Crystal  Symmetry  Case  Method  Remark  Result
AlBP2  C2/m  point defect Ge(P) (next to 1 Al, 2 B and 1 P), 1 out of 24  DFT-LDA  doubtful: it includes the strain energy of another functional's geometry  substitution energy 0.81 eV
L21 NbFe2Al  -  point defect Ta(Nb), 1 out of 8  DFT (PBE)  -  calculated widest gap in the density of states around E_F 0.268 eV; calculated electronic gap between occupied and empty levels 0.268 eV